[r2SCAN meta-GGA] Ti2Zn2In (#65): mass density = 6.85 g cm⁻³, formation energy with respect to competing phases = 41 meV atom⁻¹, cohesive energy of the solid = 3.18 eV per atom, density of states at the Fermi level = 0.41 per eV per atom